DD-r2SCANH gives trigonal InSiS3 (P-31m, no. 162) (+1% biaxial strain in the (0001) plane) a computed energy gap of 2.6 eV.
GGA-PBEsol gives tetragonal LaO2 (I4/mmm, no. 139) (on the lattice of LaN2) an electronic density of states near the Fermi level (within about 0.2 eV) of 0.266 states/eV per atom, a ⟨v_F⟩ of 7.554 10⁵ m/s, a direction-averaged Drude plasma frequency of 5.440 eV, a basal-plane Drude plasma energy ħω_p of 0.782 eV, a ħω_p,c of 9.357 eV and a ρ_0λ averaged over transport directions of 13.15 10⁻¹⁶ Ω m².
LDA gives tetragonal LaPt4Zn2 (I4/mmm, no. 139) (on the lattice of LaNi4Zn2) a computed energy gap of 0.0 eV.
HSE gives trigonal BaCaCu2Zn2 (P-3m1, no. 164) an electronic density of states near the Fermi level (within about 0.2 eV) of 0.533 states/eV per atom.
GGA-PBEsol gives Mg5SeTe4 (I-4m2) a θ_D from the mean sound velocity of 191.0 K.
TM gives orthorhombic HfPb2 (Cmcm, no. 63) an electronic density of states near the Fermi level (within about 0.2 eV) of 0.390 states/eV per atom.
HSE predicts that hexagonal NiNbP2 (P6_3/mmc, no. 194) has a lowest optical-branch frequency at the BZ center (negative for an imaginary mode) of 128.3 cm^-1.
optB88-vdW gives CsLiH2 (R3m) a conduction-band effective mass of 0.65 m₀.
HSE gives monoclinic TiMnAu4 (C2/m, no. 12) an electronic density of states near the Fermi level (within about 0.2 eV) of 0.280 states/eV per atom, a spin polarisation near the Fermi level of 10.29 % and a highest spin magnetic moment among all atomic sites of 4.524 Bohr magnetons.
PBEsol+DMFT predicts that NiPt3Si8 (Pm-3m) has a largest paramagnetic-state d-shell local moment at long times of 0.043 Bohr magnetons, a largest instantaneous d-electron local moment of 0.986 Bohr magnetons and an effective mass enhancement of 1.020.
rVV10 gives orthorhombic ScSeCl (Pmmn, no. 59) (remark: doubtful) a conduction-band effective mass of 1.86 m₀.
GGA-PBEsol gives MgLaPd2 (R-3m) a lowest optical-branch frequency at the BZ center (negative for an imaginary mode) of 90.53 cm^-1, a phonon-limited in-plane resistivity ρ_ab at 300 K of 15.15 μΩ cm, a phonon-limited resistivity along the c axis at 300 K of 34.84 μΩ cm, an electron-phonon coupling parameter of 0.312 and an electron MFP at 300 K of 8.746 nm.